pair of bare Ru(0001) and, as its reference, amorphous SiO2 with 4.1 OH/nm², initial uptake of bis(ethylcyclopentadienyl)ruthenium after the inhibitor 1,3-dimethylimidazol-2-ylidene (100 Pa; a full layer wherever it stays), partial pressure of the precursor: 10 Pa by transition-state theory on rev-vdW-DF2//r2SCAN+rVV10 (no better than guessing on published processes) (remark: this method missed its lab check on sticking probabilities; first steps on ideal surfaces, not a film's selectivity; one patch of a glass that a learned potential made; the slab has a lower form; this approach missed its lab check on selectivity; uptake on Ru(0001) is rough; uptake on SiO2 is rough) -> log10 of the uptake rate on Ru(0001) over that on SiO2 (250 °C) -6.0